compound & space group & case & lab value & theory & surface energy [J/m²] \\
\hline
osbornite (titanium nitride) & - & (110) surface plane, 10.4 Å film & - & PET-OMAD-S (machine-learned potential) & 3.04 \\
Ni & Fm-3m & (111) surface, 6.0 Å film & Ni (Fm-3m): mean surface energy = 2.28 J/m² (crystal-vapor) & PW91 & 1.89 \\
orthorhombic cesium triiodide (CsI$_{3}$) & Pnma & (001) surface plane, 5.0 Å film & - & PBEsol & 0.09 \\
MoSBr & F-43m & (001) surface, 15.1 Å film & - & PBE & 0.25 \\
Co2Cu & C2/m & (001) surface, 11.3 Å film & - & LDA & 2.83 \\
beta-HgS & F-43m & (110) surface, 6.2 Å film & - & PET-MAD-S 1.6 (machine-learned potential) & 0.28 \\
CsCl-type MgPd & - & (110) surface plane, 4.5 Å film & - & PBEsol & 1.32 \\
rhombohedral Y$_{2}$ScAlN$_{4}$ & R-3m & (11-20) surface plane, 6.6 Å film & - & PBE & 1.68 \\